Calculations on the etch step (*O)SiF3 + HF(g) → *OH + SiF4(g) (HF breaking the last Si-O back bond, with a neighbouring group of the surface as the proton's relay; once the site has reacted with 2 HF) on α-quartz SiO$_{2}$(10$\bar{1}$0) with 7.6 vicinal silanols per nm² (1.31 nm² supercell) with RPBE//r2SCAN+rVV10 (remark: r2SCAN+rVV10 missed its lab check on barriers; a higher saddle may lie on the way; other bonds change too; the saddle covers only a later part of the step) yield an activation barrier relative to the adsorbed reactants of 1.02 eV and a relative TS energy (separated reactants = 0) of 0.86 eV.
With LAK on r2SCAN geometries, we obtain for an O atom (bonded to 1 Ga and 3 Zn; 2.46 Å from the defect) at an O vacancy (charge 0; the missing O was bonded to 1 Ga and 2 Zn; nearest metals Ga at 1.5 Å, Zn at 1.5 Å, Zn at 1.9 Å, Ga at 3.0 Å and Zn at 3.3 Å) in amorphous GaZnO_x (Ga/Zn = 1/2) (remark: such values missed their lab check; a learned potential made the glass) a C_Q(¹⁷O) of -2.74 MHz.